First-principles data

- uncovered Cu(111) compared with a SiOCH surrogate, methylated amorphous SiO2 carrying 2.8 Si-bound CH3 and 1.4 OH per nm², initial uptake of SiH2I2 with no inhibitor, precursor at 10 Pa: transition-state theory on rev-vdW-DF2//r2SCAN+rVV10 (no better than guessing on published processes) (remark: this method missed its lab check on sticking probabilities; first steps on ideal surfaces, not a film's selectivity; one patch of a glass that a learned potential made; the slab may have a lower form; this approach missed its lab check on selectivity; uptake on Cu(111) may be too high) log10(R_Cu(111)/R_SiOCH) for uptake at 250 °C 10.0, log10(R_Cu(111)/R_SiOCH) for uptake at 400 °C 9.0, log10(R_Cu(111)/R_SiOCH) for uptake at 550 °C 8.4